Calculated properties

Formula; Symmetry; Case; Functional; Remark; Result
transition state for C6H5NH2 + SiH(NH2)3 → H2 + Si(NH2)3(NHC6H5) in the gas phase; -; "singlet path; second reactant: a molecular model of a hydride on nitride; surface modeled: silicon nitride"; ωB97X-D3(BJ); -; "H-N distance (breaking bond) 1.20 Å; H-N Mayer bond order (breaking bond) 0.47; Si-H distance (breaking bond) 1.92 Å; Si-H Mayer bond order (breaking bond) 0.48; H-H distance (forming bond) 1.16 Å; H-H Mayer bond order (forming bond) 0.42"
polar orthorhombic (Pca21) ZrO2 with Al on 6.25% of the cation sites and F on 3.12% of the anion sites; -; stress-free, one quasi-random Zr30Al2O62F2 cell, uniform polarization reversal through the tetragonal structure; r2SCAN; not checked against measurements; "switching barrier 41.9 meV per formula unit; energy of the reversed state relative to the start, with the dopants left in place 26.6 meV per formula unit; spontaneous polarization (half the charge switched along c) 41.4 μC/cm²"
perovskite BaTiO3 with 1 Sc for Ti and 1 Ta for Ti in 8 formula units; -; lowest arrangement found, stress-free, space group Cm, pseudocubic axes a ≤ b ≤ c; PBEsol on r2SCAN+rVV10 geometries; this method missed its lab check; "optical permittivity along a 5.72; optical permittivity along b 5.72; optical permittivity along c 5.47"
reaction Ru(CH3NC(CH3)NCH2)(Me-amd)(CO)2* → Ru(Me-amd)(CO)2* + CH3NC(CH3)NCH2* on Al-terminated RuAl(100); -; Me-amd: N,N'-dimethylacetamidinate; rev-vdW-DF2; -; "Ru-N distance in the transition state (breaking bond) 2.76 Å; magnitude of the transition state's imaginary frequency (rigid slab) 86 cm-1; net Bader charge on the adsorbate in the transition state -3.36 e; zero-point correction to the forward barrier -0.04 eV"
ZrSiO4 (zirconium orthosilicate); I41/amd, tetragonal; H–H defect pair (H(i)–H(i)), global-minimum configuration found for each charge state; DD-r2SCAN; "the pair may not be bound; not checked against measurements"; "relaxation volume (charge +2, Fermi level at the valence band top) 4.0 Å³; relaxation volume (charge +2, Fermi level at the conduction band bottom) 12.6 Å³; slope of the formation energy with tensile biaxial strain in the (001) plane (charge +2, Fermi level at the valence band top) -80 meV/%; slope of the formation energy with tensile strain under uniaxial stress along [100] (charge +2, Fermi level at the valence band top, minimum over orientations) -44 meV/%; slope of the formation energy with tensile strain under uniaxial stress along [100] (charge +2, Fermi level at the valence band top, maximum over orientations) -33 meV/%"
Al–O bond cleavage in Al(OH)2(H2O)-OAl(OH)2(H2O) (a cluster model of Al2O3) by HBr in aqueous solution; -; direct mechanism with no adduct intermediate, 3 additional explicit waters, preformed etchant complex at 1 mol/L; ωB97M-V/C-PCM//B3LYP-D4; "this method missed its lab check; includes the metal's uptake of water; the metal may hold too few waters; forms with a further bridge, which can be much lower, were left out"; "Gibbs energy of the reactant complex relative to the separated reactants (25 °C) -43.0 kJ/mol; Gibbs energy of the transition state relative to the separated reactants (Al-Br forms and Al-O breaks, 25 °C) 8.2 kJ/mol; Gibbs energy of the product complex relative to the separated reactants (25 °C) -4.7 kJ/mol"
amorphous InGaZnO4 with 6.9 OH per nm²; -; "reaction [C4H9S]* + Ru(EtCp)2 → EtCp* + [C4H9S]Ru(EtCp) (Ru(EtCp)2 = bis(ethylcyclopentadienyl)ruthenium) at a full inhibitor layer of butanethiol (bound by BuSH + OH* → C4H9S* + H2O; 5.2 per nm²), 1.16 nm² cell"; rev-vdW-DF2//r2SCAN+rVV10; "not checked against measurements; from a constrained structure, not a true saddle; one patch of a glass that a learned potential made; the slab has a lower form"; "transition-state energy (relative to the separated reactants) 2.72 eV; activation barrier (from the adsorbed state) 3.35 eV"
reaction Al(CH3)(Cp)* → Al(CH3)* + (Cp)* on Al/Rh-terminated RhAl(110); -; -; r2SCAN+rVV10//rev-vdW-DF2; the same calculation in rev-vdW-DF2 missed its lab check; activation barrier from the adsorbed reactant 0.34 eV
gaseous SeCl(NHMe); -; -; PBE0-D3(BJ); -; "dipole moment 2.63 D; HOMO energy -6.65 eV; calculated HOMO-LUMO gap 4.90 eV; zero-point energy 147.4 kJ/mol; standard entropy at 298 K 334 J/(mol K); harmonic wavenumber of the strongest infrared band 586 cm-1"
gas-phase dissociative ionization e⁻ + InMe2(acac) → InMe(acac) + CH3⁺ + 2 e⁻; -; acac: acetylacetonato; PBE0-D3(BJ)//ωB97X-D3(BJ); not checked against measurements; thermochemical threshold energy at 0 K 12.71 eV
gas-phase reaction WCl5 + cyclo[NHSiH2NHSiH2] → W(cyclo[NSiH2NHSiH2])Cl4 + HCl; -; "second reactant: a molecular model of a silazane ring of two Si; surface modeled: silicon nitride"; PBE0-D3(BJ)//ωB97X-D3(BJ); "not checked against measurements; a structure keeps a stray imaginary mode; strong spin-orbit coupling is left out"; reaction enthalpy at 298 K -45.9 kJ/mol
wurtzite AlN alloyed with Be at 8.33% of the metal sites and O at 8.33% of the non-metal sites; -; zero external stress, random alloy modelled by one Al44Be4N44O4 SQS; r2SCAN; the same calculation in r2SCAN+rVV10 missed its lab check; electromechanical coupling kt² 7.3 %
gaseous MnH(CO)2; -; name: dicarbonylhydridomanganese; ωB97X-D3(BJ); a ground state's spin is unsure; "Mn-H distance 1.668 Å; Mn-C distance (center to ligand) 2.040 Å; C-Mn-C angle 96 degrees; C-Mn-H angle 132 degrees"
the gas-phase ion-pair formation e⁻ + As(CF3)3 → As(CF3)2⁻ + CF3⁺ + e⁻; -; -; r2SCAN-D4//ωB97X-D3(BJ); not checked against measurements; thermochemical threshold energy at 0 K 9.11 eV
Ru; P63/mmc; interstitial N, under 1 bar of N2, if no compound forms; r2SCAN; this method missed its lab check on heats of solution; "log10 of the solubility in N atoms per host atom (100 °C) -29.1; log10 of the solubility in N atoms per host atom (400 °C) -18.1; log10 of the solubility in N atoms per host atom (800 °C) -13.0"
CoCp2 adsorbed on amorphous SiO2 with 4.1 OH per nm²; -; coverage 0.69 per nm², intact; HSE06-D3//r2SCAN+rVV10; "the same calculation in r2SCAN+rVV10 missed its lab check; one small patch, and a learned potential made the glass; the surface is metastable, as it has a lower form"; adsorption energy (negative if bound) -0.97 eV